Calculated properties

When the reaction MeSH → SMe* + H* (by S-H scission; MeSH = methanethiol) on OH-terminated amorphous Al2O3 (7.2 OH nm⁻²) (1.11 nm² supercell) is calculated with r2SCAN+rVV10 (remark: one patch of a glass that a learned potential made; the slab has a lower form), the net Bader charge of the reacting Al atom at the TS is 2.58 e, the net Bader charge of the reacting O atom at the TS is -1.58 e, the net Bader charge of the reacting S atom at the TS is -0.63 e and the net Bader charge of the reacting H atom at the TS is 0.48 e.